Simulation summary

Compound; Symmetry; Functional; Shear modulus [GPa]; Young's modulus [GPa]
Ti6O; P-31c; r2SCAN; 30; 84
antiperovskite Mn3ZnN; -; r2SCAN; 79; 197